formula & symmetry & theory & volume [Å³ per atom] \\
\hline
ordered Al$_{0.5}$Ga$_{0.5}$N & #26 & PET-OMAD-S+D3(BJ) (machine-learned potential) & 10.7 \\